Simulation summary

Q: What does r2SCAN+D4 give for a neutral magnesium vacancy (V_Mg) (site 2 of 2) in Mg2Cd4ZnSe7 [R3m, no. 160] (42-atom cell) (remark: doubtful: the moment doesn't fit the electron count, so bands are partly filled on this k-mesh)?
A: The net spin magnetic moment per cell is 1.75 μ_B and the largest atomic spin magnetic moment is 0.287 μ_B.

Task: estimate the HISS result for a potassium substitutional on lithium (K_Li) in a sheet of Li2PdI6 (1 in 8).
Answer: calculated maximum gap around the Fermi energy 1.685 eV and calculated electronic gap between occupied and empty levels 1.685 eV

Task: estimate the DFT-PBEsol result for a selenium substitutional on nitrogen (Se_N) (next to 3 Nb and 3 Ta) in Ta2Nb3CN4 [P-6m2, no. 187] (1 in 16).
Answer: DOS near E_F (about ±0.4 eV) 0.285 states/eV per atom

Q: What does r2SCAN+SOC give for the (010) surface of TiTaMo4 [Cmmm, no. 65] (4.8 Å film) (remark: doubtful: it includes the strain energy of another functional's geometry)?
A: The surface energy γ is 3.87 J m-2.

Q: What does MACE-MPA-0 (machine-learned potential) give for CuAg2InP2O8 [C2/m, no. 12]?
A: The V/N is 12.9 Å^3/atom.

Q: What does DFT (LDA) give for a neutral interstitial fluorine atom (F_i) in TiMo3Te8 [Pmm2, no. 25] (24-atom cell)?
A: The DOS near E_F (about ±0.4 eV) is 0.349 states/eV per atom.

Q: What does r2SCAN+SOC give for a neutral interstitial copper atom (Cu_i) in SnSi7 [P21/m, no. 11] (32-atom cell, Si-rich) (remark: doubtful: it includes the strain energy of another functional's geometry)?
A: The E_f is 1.51 eV.

Task: estimate the AM05 result for the (001) surface of La3Co [Pnma, no. 62] (16.2 Å film).
Answer: electron work function 1.56 eV

Task: estimate the DFT-r2SCAN result for a cobalt substitutional on zinc (Co_Zn) (site 2 of 3) in Y2AgZn4Al3 [C222, no. 21] (1 in 12) (remark: doubtful).
Answer: ΔE_sub 0.48 eV

Task: estimate the MACE-MPA-0 (machine-learned potential) result for a niobium substitutional on tantalum (Nb_Ta) (site 1 of 2) in TiTa2WN4 [P3m1, no. 156] (1 in 8).
Answer: ΔE_sub -0.08 eV

Task: estimate the DFT-PBEsol result for the (100) surface of SmSF [P4/nmm, no. 129] (5.8 Å film).
Answer: net spin moment 1.67 μ_B/atom

Q: What does DFT-r2SCAN give for the (001) surface of Ba3SnCl2 [Immm] (13.7 Å film)?
A: The mean nearest-neighbour distance is 3.293 Å, the film thickness measured between the outermost atomic centers is 11.32 Å and the minimum interatomic distance is 3.208 Å.

Q: What does DFT-HSE06 give for SrPdSn [P-62m, no. 189]?
A: The formation energy is -0.81 eV/atom.

Q: What does DFT-PBEsol give for a neutral P vacancy (site 2 of 4) in InAlPSb [Cm] (32-atom cell) (remark: doubtful)?
A: The net spin magnetic moment per cell is 0.444 μ_B and the largest atomic spin magnetic moment is 0.076 μ_B.

Task: estimate the BEEF-vdW result for a neutral sulfur-on-indium antisite defect (S_In) (site 8 of 8) in In8Te3Se3S2 [Pm, no. 6] (32-atom cell).
Answer: calculated maximum gap around the Fermi energy 0.281 eV and calculated electronic gap between occupied and empty levels 0.000 eV

Q: What does HSE06+D3(BJ) give for a neutral sulfur vacancy (V_S) (site 3 of 6) in MoReS3Se [Cm, no. 8] (24-atom cell, from the pure elements) (remark: doubtful: it includes the strain energy of another functional's geometry)?
A: The E_f is 2.11 eV.

Q: What does PET-MAD-S 1.6+D3(BJ) (machine-learned potential) give for P substituting for S (site 5 of 8) in Sn3Pt2S8Se2 [P3m1] (1 in 24)?
A: The ΔE_sub is 0.80 eV.

Q: What does DFT-PBEsol give for an aluminum substitutional on cobalt (Al_Co) in MnFe2Co2Ni7 [P4/mmm, no. 123] (1 in 8)?
A: The cell length a is 3.486 Å, the cell parameter along the c axis is 10.58 Å, the mean distance between the dopant and its 12 nearest neighbours is 2.499 Å and the change in cell volume per atom is 0.471 %.

Q: What does HISS give for MgHg2Te3 [Cmc21, no. 36]?
A: The average electron effective mass is 0.10 m_0.

Q: What does optPBE-vdW give for Cd5OS4 [I-4m2, no. 119]?
A: The harmonic average of the effective mass of holes over crystal directions is 0.266 m_0.

Q: What does DFT-HSE06 give for H2MgHgO2F2 [Pm, no. 6] (remark: doubtful: it includes the strain energy of another functional's geometry)?
A: The formation energy is -1.77 eV/atom.

Task: estimate the rVV10 result for a neutral selenium vacancy (V_Se) (site 6 of 7) in TaW3Se7Te [P3m1, no. 156] (48-atom cell, from the pure elements).
Answer: E_f 3.14 eV

Task: estimate the HISS result for the (110) surface of Ti5MoZn4 [P4/mmm, no. 123] (4.5 Å film).
Answer: calculated band gap 0.00 eV

Task: estimate the DFT-PBEsol result for a phosphorus substitutional on silicon (P_Si) (site 10 of 11) in Sn3Si11C2 [P3m1, no. 156] (9.09% P).
Answer: DOS near E_F (about ±0.4 eV) 0.230 states/eV per atom

Q: What does r2SCAN+D3(BJ)-ATM give for YbAl2 [Fd-3m] (remark: doubtful: the average over energy may be far from the value at the Fermi level itself, and can even change the other way)?
A: The DOS near E_F (about ±0.4 eV) is 3.206 states/eV per atom.

Task: estimate the HISS result for the (010) surface of AuSnSbTe3 [P21/m] (8.6 Å film).
Answer: calculated band gap 1.09 eV

Q: What does DFT-r2SCAN give for the (001) surface of BaPd4Ge4 [I4/m, no. 87] (9.5 Å film)?
A: The mean nearest-neighbour distance is 2.572 Å, the film thickness measured between the outermost atomic centers is 7.385 Å and the minimum interatomic distance is 2.422 Å.

Q: What does DFT-r2SCAN give for an indium substitutional on zinc (In_Zn) in Sc2Cu2Zn [P4/mbm, no. 127] (1 in 6)?
A: The DOS near E_F (about ±0.4 eV) is 0.737 states/eV per atom.

Q: What does PET-OMat-S (machine-learned potential) give for a neutral phosphorus vacancy (V_P) (next to 2 Al and 2 In) in In4AlP3As2 [Imm2, no. 44] (30-atom cell, from the pure elements)?
A: The E_f is 2.65 eV.

Q: What does HISS+SOC give for Lu2Ni2In [P4/mbm, no. 127]?
A: The calculated band gap is 0.00 eV.

Q: What does DFT-r2SCAN give for Ni6SiS2 [I4mm, no. 107]?
A: The formation energy is -0.40 eV/atom.

Task: estimate the DFT-PBEsol result for the (001) surface of orthorhombic barium metasilicate (6.2 Å film).
Answer: IP 5.06 eV